According to r²SCAN, a Ga atom (bonded to 4 O; 2.96 Å from the defect) at an O vacancy (charge 0; the missing O was bonded to 3 Ga; nearest metals Ga at 1.6 Å, Ga at 1.6 Å, Ga at 3.0 Å, Ga at 3.1 Å and Ga at 3.8 Å) in amorphous form of Ga₂O₃ (remark: such values missed their lab check; a learned potential made the glass) has a ⁷¹Ga quadrupole coupling C_Q (eQV_zz/h) of 28.8 MHz and an asymmetry parameter of the nuclear quadrupole interaction of 0.86. According to LAK on r2SCAN geometries, a Ga atom (bonded to 4 O; 3.85 Å from the defect) at an O vacancy holding one H (charge -1; as H on metal; the missing O was bonded to 2 Ga and 1 Zn; nearest metals Zn at 1.2 Å, Ga at 1.8 Å, Ga at 2.2 Å, Zn at 3.1 Å and Zn at 3.6 Å) in a-InGaZnO (In:Ga:Zn = 1:3:2) (remark: such values missed their lab check; a learned potential made the glass; metals trap two of the electrons, and in HSE06 such forms are almost never as stable as charge +1; includes a lasting rearrangement of the glass) has a ⁷¹Ga quadrupole coupling C_Q (eQV_zz/h) of -22.9 MHz. According to LAK on r2SCAN geometries, a Ga atom (bonded to 5 O; to 4 O without the defect; 3.71 Å from the defect) at an O vacancy holding one H (charge +1; as H on metal; the missing O was bonded to 2 Ga and 1 Zn; nearest metals Zn at 2.0 Å, Ga at 2.5 Å, Ga at 3.3 Å, In at 3.6 Å and In at 3.7 Å) in amorphous InGaZnO4 of low density (4.75 g/cm³) (remark: such values missed their lab check; a learned potential made the glass; includes a lasting rearrangement of the glass; the sign means little, as η is near 1) has a ⁷¹Ga quadrupole coupling C_Q (eQV_zz/h) of -20.9 MHz. According to LAK on r2SCAN geometries, a Ga atom (bonded to 4 O; 3.52 Å from the defect) at interstitial H (charge +1; as a hydroxyl; nearest metals Zn at 2.3 Å, Zn at 2.4 Å, Zn at 2.5 Å, Zn at 2.8 Å and Zn at 3.2 Å) in non-crystalline Ga-Zn oxide of metal composition Ga:Zn = 1:1 (remark: such values missed their lab check; a learned potential made the glass) has a ⁷¹Ga quadrupole coupling C_Q (eQV_zz/h) of 13.0 MHz. According to HSE06 on r2SCAN geometries, a Ga atom (bonded to 4 O; 3.85 Å from the defect) at an O vacancy holding one H (charge -1; as H on metal; the missing O was bonded to 4 Zn; nearest metals Zn at 1.5 Å, Zn at 1.7 Å, In at 2.1 Å, Zn at 2.7 Å and Zn at 3.3 Å) in a-InGaZnO (In:Ga:Zn = 1:1:4) (remark: such values missed their lab check; a learned potential made the glass; it may ionize in a larger cell; metals trap two of the electrons, and in HSE06 such forms are almost never as stable as charge +1) has a ⁷¹Ga quadrupole coupling C_Q (eQV_zz/h) of -14.5 MHz. At the r²SCAN level, a Ga atom (bonded to 4 O; 2.82 Å from the defect) at interstitial H (charge +1; as a hydroxyl; nearest metals Ga at 2.3 Å, Zn at 2.4 Å, Ga at 2.8 Å, In at 3.1 Å and Zn at 3.2 Å) in amorphous In-Ga-Zn oxide (In:Ga:Zn = 4:2:3) (remark: such values missed their lab check; a learned potential made the glass) shows a ⁷¹Ga quadrupole coupling C_Q (eQV_zz/h) of 18.0 MHz and an asymmetry parameter of the nuclear quadrupole interaction of 0.48. According to r2SCAN with semicore states, a Ga atom (bonded to 4 O at 1.81 to 1.87 Å) in amorphous Ga-Zn oxide (Ga:Zn = 5:1) (defect-free, quenched sample 1) (remark: such values missed their lab check; a learned potential made the glass; the sign means little, as η is near 1) has a ⁷¹Ga quadrupole coupling C_Q (eQV_zz/h) of -12.2 MHz. At the HSE06 on r2SCAN geometries level, a Ga atom (bonded to 4 O; 2.58 Å from the defect) at an O vacancy (charge +2; the missing O was bonded to 1 In and 2 Ga; nearest metals Ga at 2.6 Å, In at 2.7 Å, Ga at 2.8 Å, Zn at 3.3 Å and Ga at 3.3 Å) in amorphous In-Ga-Zn oxide (In:Ga:Zn = 2:1:2) (remark: such values missed their lab check; a learned potential made the glass) shows a ⁷¹Ga quadrupole coupling C_Q (eQV_zz/h) of 39.8 MHz. According to r²SCAN, a Ga atom (bonded to 5 O; 3.49 Å from the defect) at interstitial H (charge -1; as a hydroxyl; nearest metals In at 2.5 Å, Zn at 2.5 Å, In at 2.9 Å, Zn at 3.0 Å and In at 3.2 Å) in a-InGaZnO (In:Ga:Zn = 2:2:1) (remark: such values missed their lab check; a learned potential made the glass; metals trap two of the electrons, and in HSE06 such forms are almost never as stable as charge +1; includes a lasting rearrangement of the glass) has a ⁷¹Ga quadrupole coupling C_Q (eQV_zz/h) of 11.2 MHz and an asymmetry parameter of the nuclear quadrupole interaction of 0.54. According to HSE06 on r2SCAN geometries, a Ga atom (with a share of the trapped electrons; neighbours O at 1.88, 1.88 and 1.93 Å; nearest metal Ga at 2.68 Å; 1.57 Å from the defect) at an O vacancy (charge 0; the missing O was bonded to 2 Ga and 1 Zn; nearest metals Ga at 1.6 Å, Ga at 1.6 Å, Zn at 2.4 Å, Zn at 3.2 Å and Zn at 3.6 Å) in a-InGaZnO (In:Ga:Zn = 1:1:2) (remark: such values missed their lab check; a learned potential made the glass) has a ⁷¹Ga quadrupole coupling C_Q (eQV_zz/h) of -15.9 MHz and an asymmetry parameter of the nuclear quadrupole interaction of 0.77. At the LAK on r2SCAN geometries level, a Ga atom (bonded to 5 O; to 4 O without the defect; 2.21 Å from the defect) at interstitial H (charge -1; as H on metal; nearest metals Zn at 1.6 Å, In at 2.2 Å, Ga at 2.2 Å, Ga at 3.3 Å and Zn at 3.6 Å) in a-InGaZnO (In:Ga:Zn = 1:2:1) (remark: such values missed their lab check; a learned potential made the glass; usually not the lowest form at this charge; includes a lasting rearrangement of the glass) shows a ⁷¹Ga quadrupole coupling C_Q (eQV_zz/h) of -22.7 MHz.